Calculated properties

The reaction O-SiHMe2* + H → O-SiHMe(CH2)* + H2 (hydrogen abstraction by a radical; following O-H* + SiH2Me2 → O-SiHMe2* + H2; the grafted Si is bonded to one O of the surface) on (101)-oriented alpha-cristobalite SiO$_{2}$ with a silanol number of 4.9 OH/nm2 (all single silanols) (lateral cell size 1.63 nm²) was studied in r2SCAN+rVV10, where its highest occupied level of the slab (after the step, with any gaseous product gone, relative to vacuum) equals -6.37 eV, its lowest unoccupied level of the slab (after the step, with any gaseous product gone, relative to vacuum) equals -3.27 eV and its change in the cell's outward dipole (after the step, with any gaseous product gone, from the surface before the step) equals -0.03 e Å.
Within HSE06//r2SCAN+rVV10, amorphous HfO$_{2}$ with an initial OH coverage of 6.7 nm⁻², after substitution of 1.7 OH/nm² by Br (A = 1.20 nm² per surface cell) (remark: a rebuilt layer, which a real surface needn't reach; one patch of a glass that a learned potential made) is found to have a highest occupied level of the slab (relative to vacuum) of -7.09 eV and a lowest unoccupied level of the slab (relative to vacuum) of -2.14 eV.
Within r2SCAN+rVV10, HCl-dosed-and-adsorbed Si(100)(2×1)-H (one H atop each dimer atom, 1.7 HCl taken up per nm²) (A = 1.18 nm² per surface cell) (remark: a rebuilt layer, which a real surface needn't reach; this method missed its lab check on level shifts) is found to have a highest occupied level of the slab (relative to vacuum) of -5.59 eV and a lowest unoccupied level of the slab (relative to vacuum) of -4.11 eV.
Within r2SCAN+rVV10, a full inhibitor layer of butylphosphonic acid (bound by BuPO3H2 + OH* → PC4H10O3* + H2O) on amorphous Ta$_{2}$O$_{5}$ surface with an OH density of 4.7 nm⁻² (4.7 molecules per nm² in a 1.27 nm² surface cell) (remark: one patch of a glass that a learned potential made; sensitive to the site; the slab has a lower form) is found to have a highest occupied level of the slab (relative to vacuum) of -6.03 eV and a lowest unoccupied level of the slab (relative to vacuum) of -2.35 eV.
Within r2SCAN+rVV10, a full inhibitor layer of (dimethylamino)trimethylsilane (bound by SiMe3(NMe2) → SiMe3(NMe2)*) on F-terminated amorphous Al$_{2}$O$_{3}$ (7.2 F nm⁻²) (0.9 molecules per nm² in a 1.11 nm² surface cell) (remark: one more molecule would fit; one patch of a glass that a learned potential made; the slab has a lower form) is found to have a highest occupied level of the slab (relative to vacuum) of -7.12 eV and a lowest unoccupied level of the slab (relative to vacuum) of -2.51 eV.
initially bare anatase TiO2(101), after replacing 0.9 O per nm² by 2 F each (1.16 nm² cell) was studied in HSE06//r2SCAN+rVV10, where its highest occupied level of the slab (relative to vacuum) equals -8.87 eV and its lowest unoccupied level of the slab (relative to vacuum) equals -4.99 eV.
Within r2SCAN+rVV10, the etch step (*C)2SiH2 + H(g) → (*C)SiH3 + *C• (H• breaking the Si-C back bond, from the Si side; once the site has reacted with 1 H2) on 4H-SiC(0001) slab whose top-layer Si atoms are each capped with a single H (0.98 nm² slab model) (remark: on the hexagonally stacked one of this polytype's two terraces) is found to have a highest occupied level of the slab (before the step, relative to vacuum) of -6.07 eV and a lowest unoccupied level of the slab (before the step, relative to vacuum) of -3.28 eV.
diamond(100) slab with H surface coverage of 19.8 atoms per square nanometre, built from the bare (2×1) surface with symmetric dimers (A = 1.01 nm² per surface cell) was studied in r2SCAN+rVV10 (remark: a rebuilt layer, which a real surface needn't reach; r2SCAN+rVV10's magnetism here may be an artefact; this method missed its lab check on level shifts), where its highest occupied level of the slab (relative to vacuum) equals -4.28 eV and its lowest unoccupied level of the slab (relative to vacuum) equals -0.42 eV.
Within r2SCAN+rVV10, a neutral Sb atom on Si's site in H-covered Si(001)-2×1, strained by −3.0% in its plane (2.22 nm² cell) (remark: its k-points omit Γ, so the gap may be too wide) is found to have a highest occupied level of the slab (with Sb in the top atomic layer, without that site's H, relative to vacuum) of -4.91 eV and a lowest unoccupied level of the slab (with Sb in the top atomic layer, without that site's H, relative to vacuum) of -3.77 eV.
Within r2SCAN+rVV10, monolayer MoS2, after replacing 8.6 S per nm² by 2 O each (1.40 nm² cell) (remark: a rebuilt layer, which a real surface needn't reach) is found to have a highest occupied level of the slab (relative to vacuum) of -7.18 eV and a lowest unoccupied level of the slab (relative to vacuum) of -6.55 eV.
Within r2SCAN+rVV10, the etch step Cl2(g) → Cl (on 1 Mg) + Cl (on 1 O) (Cl2 breaking its Cl-Cl bond) on bare MgO(100) slab (1.41 nm² slab model) is found to have a highest occupied level of the slab (before the step, relative to vacuum) of -5.46 eV, a lowest unoccupied level of the slab (before the step, relative to vacuum) of -1.39 eV and a change in the cell's outward dipole (at the transition state, from the surface before the step) of -0.80 e Å.
The etch step *Ga + *OH + HF(g) → *Ga-F + H2O(g) (HF turning OH into H2O) on GaN(10-10), with one OH on each top Ga and one H on each top N (0.99 nm² cell) was studied in r2SCAN+rVV10, where its highest occupied level of the slab (before the step, relative to vacuum) equals -6.52 eV, its lowest unoccupied level of the slab (before the step, relative to vacuum) equals -3.64 eV and its change in the cell's outward dipole (at the transition state, from the surface before the step) equals 0.04 e Å.
Within r2SCAN+rVV10, Si0.5Ge0.5(100), with OH on each dimer's Si and H on its Ge, on alternate sides of the row (slab cell with a surface area of 1.22 nm²) (remark: one random arrangement of the alloy) is found to have a highest occupied level of the slab (relative to vacuum) of -4.72 eV and a lowest unoccupied level of the slab (relative to vacuum) of -3.24 eV.
The reaction AsH3(g) → AsH2* + H* (dissociative adsorption; AsH2 goes to the In atom and H to the P atom) at two top atoms that surface each other across a trough (bare In and bare P) on clean InP(110) (1.47 nm² cell) was studied in r2SCAN+rVV10 (remark: its k-points omit Γ, so the gap may be too wide), where its highest occupied level of the slab (before the step, relative to vacuum) equals -5.61 eV and its lowest unoccupied level of the slab (before the step, relative to vacuum) equals -3.66 eV.
Within r2SCAN+rVV10, the etch step (*N)2(*NH)SiF + HF(g) → (*N)2SiF2···*NH2 (HF adding across the Si-N back bond (to *NH); biaxially strained by +2%) on β-phase Si$_{3}$N$_{4}$ (0001) surface functionalized with NH$_{2}$ at 6.0 groups/nm² and NH at 6.0 groups/nm² (1.56 nm² slab model) is found to have a highest occupied level of the slab (before the step, relative to vacuum) of -4.48 eV, a lowest unoccupied level of the slab (before the step, relative to vacuum) of -0.55 eV and a change in the cell's outward dipole (at the transition state, from the surface before the step) of -0.29 e Å.
Within r2SCAN+rVV10, an inhibitor layer of butanethiol (bound by BuSH + OH* → C4H9S* + H2O) on hydroxylated wurtzite ZnO(0001), with 5.6 bridging OH per nm² (1.44 nm² cell, 0.7 molecules per nm²) is found to have a highest occupied level of the slab (relative to vacuum) of -4.59 eV and a lowest unoccupied level of the slab (relative to vacuum) of -2.99 eV.